Calculated properties

Crystal, Space group, System, Functional, Calculated band gap [eV]
dysprosium copper antimonide DyCuSb2, P4/nmm, -, r²SCAN+SOC, 0.00
cesium bromide CsBr2, C2/m, -, AM05, 2.13
vanadium cobalt germanide VCoGe, Pnma, "(100) facet, 8.9 Å film", HSE, 0.00
barium copper cobalt fluoride BaCuCoF6, C2, -, HISS, 3.94
magnesium iridium silicide Mg2IrSi2, P4/mbm, "(100) facet, 12.4 Å film", MS1, 0.00
U4Ir4GaSn, P4/m, -, GGA-PBEsol, 0.00
Ag2Ga2STe3, C2, -, WC, 0.36
zirconium platinum silicide ZrPt2Si2, P4/nmm, "(100) facet, 5.8 Å film", HSE, 0.00